DFT results

Compound	Space group	Functional	Bulk modulus [GPa]
W<sub>3</sub>VN<sub>4</sub>	#38	PET-OMAD-S (machine-learned potential)	352